First-principles data

We ran r²SCAN+rVV10 on an N atom (bonded to 2 Si and 2 Co of the surface) of reacted NF3 (split into N (on Co and Si) and 3 × F (on Si)) on bare CoSi2(111), ending in a Si-Co-Si trilayer (coverage 0.91 per nm²) (remark: other products may be lower) and found that its d_min(N_ads–Si_surf) is 1.70 Å, its max. N-Si bond length (adsorbate-substrate) is 1.78 Å, its d_min(N_ads–Co_surf) is 1.91 Å, its max. N-Co bond length (adsorbate-substrate) is 1.92 Å and its perpendicular height above the outermost heavy atom of the adsorbate-free substrate is 0.1 Å.
When dichlorobis(cyclopentadienyl)hafnium adsorbed on a full inhibitor layer of acetylacetone (enol) (bound by Hacac → C5H7O2* + ½ H2; 2.5 per nm²), less one molecule per cell, on clean ruthenium (0001) surface (in-plane cell area 1.57 nm²) is calculated with r²SCAN+rVV10, the shortest distance from the molecule's Cl to the surface's Ru is 2.57 Å, the height of the precursor Hf atom above the topmost heavy atom of the undisturbed layer is 1.8 Å and the Q_Bader(adsorbate) is -0.02 e.
We ran r²SCAN+rVV10 on vacancy-compensated Ga-doped Hf0.5Zr0.5O2 in the antipolar Pbca structure, 6.25% Ga on cation sites, 1.56% V_O on O sites (in-plane cell vectors of the polar phase's (111) plane scaled by -2% biaxial strain, own orientation of lowest energy, one special quasi-random Hf15Zr15Ga2O63 cell) and found that its mean atomic charge of Ga from Bader analysis is 2.01 e, its mean atomic charge of Hf from Bader analysis is 2.72 e, its mean atomic charge of Zr from Bader analysis is 2.68 e and its mean atomic charge of O from Bader analysis is -1.35 e.
We ran CCSD(T)//ωB97X-D3(BJ) on gaseous B(NH2) (name: amidoboron) (remark: not checked against measurements) and found that its adiabatic ionization potential is 9.07 eV.
When the gas-phase dissociative ionization e⁻ + Mg(vinyl)2 → Mg(vinyl) + C2H3⁺ + 2 e⁻ is calculated with PBE0-D3(BJ)//ωB97X-D3(BJ) (remark: not checked against measurements), the thermochemical reaction threshold ΔE(0 K) is 11.58 eV.
We ran one-shot HSE06 on r²SCAN+rVV10 orbitals and geometries on a freestanding (101)-oriented tetragonal HfO2 (P42/nmc) thin film with a thickness of 5 cation layers (4 adsorbed H2O per face per 45 Å² surface unit cell, indices based on a 3.6 × 3.6 × 5.2 Å unit cell) (remark: not checked against measurements; it may have no barrier to the lower form; some molecules are loosely bound and turn easily; sensitive to the arrangement of H; only metastable) and found that its ionisation energy minus that of the adsorbate-free film (taken from the bulk valence band edge, mean of both sides) is -1.30 eV.
We ran HSE06 on N_O in amorphous Ga-Zn oxide (Ga:Zn = 5:1) (on a threefold O site with Ga (1.84, 1.86 Å) and Zn (2.03 Å) neighbors in the defect-free host, Fermi energy at the conduction band edge, with respect to ½N2 and ½O2) (remark: a learned potential made the glass; not checked against measurements, and a related check on crystals missed; a single hole may be bound too weakly; one site in one model) and found that its defect formation energy, q = 0 is 4.58 eV.
We ran rev-vdW-DF2 with HSE06 band edges on bismuth substituting for indium in ordered In0.125Al0.875N (Cm) (chemically ordered alloy, elemental reservoirs (Δμ_i = 0 for all species)) (remark: not checked against measurements) and found that its E_form (E_F at midgap) is 3.38 eV and its favoured charge state with the Fermi energy at the middle of the band gap is 1 e.
When Ti on Cu's site in amorphous Cu50Ta50 (mean over sites) is calculated with RPBE on r²SCAN geometries (remark: not checked against measurements; a learned potential made the glass; only 2 sites gave a value), the E_sub (vs. bulk Ti and bulk Cu) is 0.16 eV.
We ran LDA on Zn-Ta co-doped wurtzite AlN with 25% Zn and 12.5% Ta on the cation sites (zero stress, one Al30Zn12Ta6N48 SQS supercell, coherent switching path through the planar layered-hexagonal structure) (remark: the same calculation in r2SCAN+rVV10 missed its lab check; real films switch at far lower fields) and found that its ideal coercive field from the steepest point of the switching energy profile, forward is 16.4 MV/cm and its intrinsic coercive field from the maximum slope of the switching path, backward is 16.4 MV/cm.
We ran HSE06 on r²SCAN geometries on an O atom (bonded to 2 Ga and 1 Zn at 1.83 to 2.03 Å) in a-In–Ga–Zn–O with cation ratio In:Ga:Zn = 2:1:1 (no defects, quench #7) (remark: such values missed their lab check; a learned potential made the glass) and found that its ¹⁷O quadrupole coupling constant (C_Q) is -4.30 MHz.
We ran r²SCAN-D4/SMD//B3LYP-D4 on the aqueous cleavage of the Si-N bond of Si(SiH3)(NH2)2-NHSiH3 (a cluster model of silicon-rich nitride) by HF2⁻ (3 additional explicit H₂O, etchant at 1 mol L⁻¹, associative reaction path) (remark: this method missed its lab check; the change with temperature is unreliable; probably overstates the barrier, as another protonated group would leave first; ωB97M-V's Si-N barriers are far below those from measured etch rates) and found that its log10 of the pseudo-first-order Eyring rate constant per bond in s⁻¹ at 80 °C and 1 mol/L etchant is 2.3.
When an O atom (bonded to H and O) of intact adsorbed H2O2 on bare NiSi(010), in the setting Pnma, whose b is the shortest axis (coverage 0.89 per nm²) is calculated with PBEsol ΔSCF on r²SCAN+rVV10 geometries (remark: not checked against measurements; the thin slab distorts; the surface is metastable, as it has a lower form; at best metastable, as a reacted form is lower), the shift in oxygen 1s binding energy from that of oxygen bonded to hydrogen and oxygen in H2O2 vapour, once the work function of the surface without the adsorbate is added is -4.54 eV.
We ran r²SCAN+rVV10 on CoCp2 adsorbed on bare AlN(10-10) (coverage 1.08 per nm², reacted: split into CoC10H8 (on Al and N) and 2 × H (on N), 3 Co-C and 2 C-H bonds opened) (remark: not checked against measurements; other products may be lower) and found that its energy change on reactive adsorption of the gas-phase molecule (negative if exothermic) is -3.39 eV.
We ran harmonic transition-state theory on optB88-vdW//rev-vdW-DF2 on the reaction Ta(N(CH3)2)2(NH2)* → Ta(N(CH3)2)2(NH)* + H* on N-terminated ε-TaN(10-11) (remark: the same calculation in rev-vdW-DF2 missed its lab check on barriers) and found that its base-10 logarithm of the forward reaction rate constant in s⁻¹ at 200 °C is 4.8, its base-10 logarithm of the forward reaction rate constant in s⁻¹ at 300 °C is 6.2, its base-10 logarithm of the forward reaction rate constant in s⁻¹ at 400 °C is 7.2 and its log10 k_b (s⁻¹ per site, unit coverages) at 300 °C is -9.3.
We ran r²SCAN+rVV10 on the 180° wall between polar domains on the (21-30) plane of wurtzite InN (IDB* with kinks 2.5 u.c. apart, migration step = shift of the existing kinks, -4% biaxial strain ⊥ c) (remark: not checked against measurements; one structure has almost no gap; small changes of the gap are unreliable) and found that its calculated band gap (of a single domain, on the supercell's k-mesh) is 0.00 eV, its calculated band gap (with the walls, on the supercell's k-mesh) is 0.01 eV, its VBM shift relative to a single domain is 0.00 eV and its CBM shift with respect to the single domain is 0.01 eV.
When the AbA BcB AbA BaB AbA polytype of 5-layer MoS2 (stacking listed bottom to top, anions in uppercase) is calculated with optB86b-vdW (remark: not checked against measurements), the vacuum-aligned VBM (upper-side vacuum) is -5.488 eV and the conduction band edge with respect to the vacuum level above the slab is -4.526 eV.
When the gas-phase reaction SnH3(NH2) → SnH2 + NH3 is calculated with r²SCAN-D4//PBE0-D3(BJ) (remark: not checked against measurements), the reaction enthalpy change, ΔH_rxn (298 K) is 74.5 kJ/mol.
When Hf0.5Zr0.5O2 (polar orthorhombic, Pca2_1) co-doped with Al on 6.25% and Si on 3.12% of cation sites, with charge-compensating vacancies on 1.56% of the O sublattice (zero pressure, single Zr15Hf14Al2SiO63 SQS realization, uniform (no nucleation or domain walls) switching through the tetragonal phase) is calculated with r²SCAN+rVV10 (remark: not checked against measurements; the polar phase is strongly distorted; the tetragonal structure is distorted; the reversed state isn't stable), the energy barrier to the tetragonal phase is 12.1 meV per formula unit.
We ran r²SCAN+rVV10//rev-vdW-DF2 on AlHCl2_ad → AlHCl_ad + Cl_ad on Al-terminated γ-TiAl (110) (remark: this method puts whole depositions too far uphill; the slab's lower magnetic state isn't used) and found that its Δ_rE for separately adsorbed species is 0.35 eV.
When a free-standing (111) slab, 0.74 nm thick, of NiAl (Pm-3m) (9-atomic-layer slab, Al termination on both surfaces, ordered N overlayer adsorbed on the upper one at a coverage of 7.1 atoms/nm², 300 K, current ∥ [10-1]) is calculated with r²SCAN (remark: not checked against measurements), the ballistic conductance normalised to width is 5.49 G₀/nm, the ballistic conductance per unit cross-sectional area is 0.572 ×10¹⁵ S/m², the ballistic conductance per unit area normalised by its bulk value is 0.556, the conductivity relative to bulk at the same constant relaxation time is 0.311 and the ballistic conductance normalized to the clean-film value in the same crystallographic direction is 0.595.
We ran PBEsol on HSE06 geometries on a substitutional iridium atom in Si (charge 0, spin 1/2, about C3v symmetry, nucleus: Si with 4 Si at 2.35 to 2.36 Å, 3.95 Å from the atom with the most spin, mean of 3 alike) (remark: the isotropic part lacks core polarization) and found that its Fermi-contact hyperfine coupling a for silicon-29 is -33.1 MHz and its axial spin-dipolar term b of the ²⁹Si A-tensor (A∥ = a_iso + 2b) is -4.10 MHz.
When a single Ir atom adsorbed on clean TaC(100) is calculated with transition-state theory on RPBE with r²SCAN+rVV10's prefactor (remark: the same calculation in r2SCAN+rVV10 missed its lab check on barriers), the single-path hopping rate in the most favourable direction at 25 °C is 26 s⁻¹, the single-path hopping rate in the most favourable direction at 100 °C is 2800 s⁻¹, the single-path hopping rate in the most favourable direction at 250 °C is 600000 s⁻¹ and the single-path hopping rate in the most favourable direction at 400 °C is 1.2e+07 s⁻¹.
We ran r²SCAN on a Ga atom (bonded to 4 O; 3.34 Å from the defect) at interstitial H (charge -1; as H on metal; nearest metals Ga at 1.6 Å, Ga at 2.3 Å, Zn at 2.6 Å, Zn at 3.1 Å and Zn at 3.3 Å) in a-In–Ga–Zn–O with cation ratio In:Ga:Zn = 1:3:6 (remark: not checked against measurements; a learned potential made the glass; usually not the lowest form at this charge; without the cell's charged background, about 0.2 eV higher per unit of positive charge; with the core hole its sign may differ) and found that its Ga 1s binding energy shift in the initial-state approximation, relative to the Ga mean in the pristine film is 0.07 eV and its initial-state Ga 1s core-level binding energy shift relative to the same atom in the defect-free structure is -0.21 eV.
When the gas-phase oxidative addition of HI to PtCl2(CO)2 to form PtHCl2I(CO)2 is calculated with ωB97X-D3(BJ), the S(TS) − S(separated reactants) at 298 K and 1 bar on the singlet spin surface is -135.4 J/(mol K) and the ΔZPE‡ (singlet, relative to separated reactants) is -2.0 kJ/mol.
When the cleavage of the Si–Si bond in the Si cluster model SiH2(OH)-SiH2OH by aqueous OH⁻ (3 additional explicit H₂O, etchant at 1 mol L⁻¹, associative reaction path) is calculated with r²SCAN-D4/SMD//B3LYP-D4 (remark: this method missed its lab check; the change with temperature is unreliable), the log10 of the pseudo-first-order Eyring rate constant per bond in s⁻¹ at 80 °C and 1 mol/L etchant is 3.9.
When the reaction N-H* + SiMe2Cl2 → N-SiMe2Cl* + HCl (SiMe2Cl2 = dichlorodimethylsilane) on amorphous Si3N4 surface with 4.3 NH2 nm⁻² and 4.3 NH nm⁻² (surface cell area 1.16 nm², p = 10 Pa) is calculated with transition-state theory on optB88-vdW//r²SCAN+rVV10 (remark: r2SCAN+rVV10 missed its lab check on sticking probabilities; its edge-sharing tetrahedra may be unusually reactive; one patch of a glass that a learned potential made; the slab has a lower form), the activation energy of the reaction from the adsorbed state, from the local Arrhenius slope at 250 °C is 0.57 eV, the log10 of the rate constant from the adsorbed state in s⁻¹ at 250 °C is 6.9 and the log10 of the reaction probability per surface collision at 250 °C is -5.1.
We ran r²SCAN+rVV10//rev-vdW-DF2 on *CCCH(O)O → *CCCHO + *O over Mo(321) (remark: not checked against measurements) and found that its Δ_rE for separately adsorbed species is -1.49 eV.
When a 3-layer stack of GaSe in AbbA CaaC AccA stacking (sites lettered from the bottom, anions in capitals) is calculated with rev-vdW-DF2 with spin-orbit coupling (remark: not checked against measurements), the mean on-site electrostatic potential of layer 2 with respect to that of layer 1 (layers labeled from the bottom) is 36.1 mV and the mean on-site electrostatic potential of layer 3 with respect to that of layer 2 (layers labeled from the bottom) is -11.7 mV.
When Cl_O in amorphous In-Ga oxide (In:Ga = 1:2) (site-averaged value) is calculated with r²SCAN (remark: a learned potential made the glass; not checked against measurements; some of its traps are shallow in r2SCAN, and may ionise in a larger cell), the (+/-) transition level below the conduction band is -0.78 eV.
When lithium substituting for gallium in GaN (charge +1, spin 3/2, about Cs symmetry, nucleus: Ga with 4 N at 1.93 to 1.96 Å, 1.96 Å from the atom with the most spin, mean of 2 alike) is calculated with HSE06 (remark: a lower, rearranged state exists; the ground state is unsure; the isotropic part lacks core polarization), the Fermi contact term for ⁶⁹Ga is -33.7 MHz and the dipolar hyperfine coupling T(⁶⁹Ga) (A∥ = A_iso + 2T) is 0.66 MHz.
We ran RPBE on r²SCAN geometries on the recoil ejection of OH from the surface of hydroxylated α-Al2O3(1-102), with 4.1 terminal OH and 4.1 bridging OH per nm² (center-of-mass impulse on OH along the outward normal, with its O atom 0.75 Å below the highest atom and 1 O-Al bond to the substrate, cell area 1.22 nm², T = 0 K) (remark: not checked against measurements) and found that its neutral OH removal energy at frozen geometry is 5.74 eV.